{"formula": "Sc5Ge4 (scandium germanide)", "sg": "Pnma, No. 62", "xc": "DFT-PBEsol", "electron phonon coupling lambda": 0.41, "three lowest branches share of lambda [%]": 21, "superconducting temperature [K]": 0.27, "superconducting temperature anisotropic [K]": 0.33, "superconducting temperature by McMillan's formula [K]": 0.34, "superconducting temperature by Allen and Dynes formula [K]": 0.35}